First-principles data

[DFT (r2SCAN)] zirconium gold nitride (Zr₂Au₂N) [#166], (0001) surface: adsorption energy of whole H2O in r2SCAN = -0.30 eV
[DFT (r2SCAN)] AgPH₂S [#14]: density = 3.67 g/cm³, energy above competing phases = 6 meV/atom, cohesive energy = 2.89 eV/atom